## Zr6Al2P(10-10) surface [P-62m], 6.5 Å thick film
HSE06 hybrid DFT results
remark: doubtful: it includes the strain energy of another functional's geometry
surface energy: 2.11 J/m^2

## TiTaZnC(11-20) surface [R3m], 6.1 Å thick film
HSE06 hybrid DFT results
remark: doubtful: it includes the strain energy of another functional's geometry
surface energy: 2.50 J/m^2

## orthorhombic-I ZrO2 [Pbca], (010) surface, 5.0 Å film
HISS results
remark: doubtful: it includes the strain energy of another functional's geometry
surface energy: 1.79 J/m^2
measured: ZrO2 (monoclinic, P21/c): mean surface energy 1.9 J/m² (surface enthalpy, derived from calorimetric data)

## Ba2AgAuAs2(11-20) surface [P-6m2], 6.8 Å thick film
HSE06 hybrid DFT results
remark: doubtful: it includes the strain energy of another functional's geometry
surface energy: 0.73 J/m^2

## SrZrO3 (SZO) [C2/c], (001) slab, 11.1 Å thick film
optB86b-vdW results
remark: doubtful: it includes the strain energy of another functional's geometry
surface energy: 1.14 J/m^2

## YZrBi(100) surface [I4/mmm], 6.4 Å thick film
DFT (PBEsol) results
surface energy: 1.36 J/m^2

## Zr2RhAu6(010) surface [C2/m], 3.8 Å thick film
PET-OMAD-S (machine-learned potential) results
surface energy: 1.60 J/m^2

## Ru3Rh [Imm2], (100) surface, 8.1 Å film
HSE06 hybrid DFT results
remark: doubtful: it includes the strain energy of another functional's geometry
surface energy: 3.52 J/m^2

## Cu2InAlTe4(100) surface [I-42m], 6.1 Å thick film
r2SCAN meta-GGA results
surface energy: 0.51 J/m^2

## Ti2Ni3Si4(110) surface [Cmce], 4.7 Å thick film
r2SCAN meta-GGA results
surface energy: 1.97 J/m^2

## KRuTeO6(11-20) surface [P312], 10.4 Å thick film
DFT (PBEsol) results
remark: not the ground state; doubtful
surface energy: 0.36 J/m^2

## Ca2PtP(010) surface [Amm2], 8.6 Å thick film
SevenNet-l3i5 (machine-learned potential) results
surface energy: 0.72 J/m^2